Calculations on interstitial H near the interface of amorphous Al2O3 on amorphous InGaZnO4 (4.5 Å into the amorphous InGaZnO4 from interface 1, bonded to 1 O at charge +1, bonded to 1 Ga at charge -1) with HSE06 (remark: one site in one model; the H stays a proton, with its electrons on the stack's own atoms) yield a net spin moment, q = 0 of 1 μB, a H–O bond length, the shortest bond of the H atom, in charge state 0 of 0.976 Å, an IAO partial charge on H (charge state 0) of 0.32 e and a Hirshfeld spin population of the most spin-polarized atom, Ga, charge state 0 of 0.35 μB.

Calculations on interstitial hydrogen near the interface of a pseudomorphic Si$_{0.5}$Ge$_{0.5}$ layer on Si(001) (1.4 Å from interface 1 on the Si$_{0.5}$Ge$_{0.5}$ side, q = +1: bonded to 1 Ge and 1 Si, q = -1: bonded to 1 Si) with HSE06 (remark: one site in one model) yield a net spin moment, q = -1 of 0.00 μB, a H–Si bond length, the shortest bond of the H atom, in charge state -1 of 1.646 Å and an IAO partial charge on H (charge state -1) of -0.22 e.

With HSE06, we obtain for interstitial oxygen near the interface between amorphous HfO$_2$ and the underlying amorphous InGaZnO$_4$ (0.5 Å into the amorphous HfO2 from interface 1, bonded to 1 O + 1 Zn at charge +2, bonded to 1 Hf + 1 In + 1 Zn at charge -2) (remark: one site in one model; its depth differs with its charge) a net spin moment, q = -1 of 1 μB, an O–Zn bond length, the shortest bond of the O atom, in charge state -1 of 2.064 Å, an IAO partial charge on O (charge state -1) of -0.64 e and a Hirshfeld spin population of the most spin-polarized atom, O, charge state -1 of 0.77 μB.

With HSE06, we obtain for defect complex of an oxygen vacancy and an added hydrogen atom near the a-Al$_2$O$_3$/a-InGa$_3$Zn$_2$O$_8$ heterointerface (d$_{int}$ = 2.6 Å (in a-InGa$_3$Zn$_2$O$_8$, from interface #1)) (remark: one site in one model; the passivant doesn't stay bonded at the defect) a net spin moment, q = +1 of 0.00 μB, a H–O bond length, the shortest bond of the H atom, in charge state +1 of 0.966 Å and an IAO partial charge on H (charge state +1) of 0.39 e.

With HSE06, we obtain for an As dangling-bond defect (two Ga back bonds) in the near-interface region of the Al<sub>2</sub>O<sub>3</sub>/GaAs(001) stack with As-terminated GaAs (top interface Al<sub>2</sub>O<sub>3</sub>/GaAs(001) with As termination, no. 1, 0.7 Å on the GaAs side) (remark: one site in one model) a net spin moment, q = -1 of 0.00 μB, an As–Ga bond length, the shortest bond of the As atom, in charge state -1 of 2.434 Å and an IAO partial charge on As (charge state -1) of -0.34 e.

With HSE06, we obtain for O$_2$_Se in free-standing monolayer 1T-ZrSe$_2$ (remark: the same atoms are lower as another defect; a carrier spreads over the cell; such sites, shapes and spins missed their lab check) an overall spin moment when the charge is -1 of 1 μB.

Calculations on interstitially incorporated H close to where the HfO$_2$/SiO$_2$ stack meets a strained Si$_{0.75}$Ge$_{0.25}$(001) layer pseudomorphic to Si (0.7 Å into the amorphous SiO2 from interface 4, the lower (001) face of Si0.75Ge0.25 against SiO2, bonded to 1 O at charge +1, bonded to 1 Si at charge -1) with HSE06 (remark: one site in one model; the defect moves or rebonds away from this site) yield a net spin moment, q = 0 of 1 μB, a distance from the H atom to its nearest bonded neighbour, H, charge state 0 of 0.748 Å, an IAO partial charge on H (charge state 0) of 0.03 e and a Hirshfeld spin population of the most spin-polarized atom, Si, charge state 0 of 0.53 μB.

Calculations on an O vacancy near the interface of amorphous HfO2 on amorphous In3GaZn2O8 (5.0 Å into the amorphous In3GaZn2O8 from interface 1, at a site bonded to 3 Ga + 1 Zn) with HSE06 (remark: one site in one model; the defect moves or rebonds away from this site) yield a net spin moment, q = +2 of 0.00 μB and a shortest Ga–Ga internuclear distance across the vacancy with defect charge q = +2 of 3.05 Å.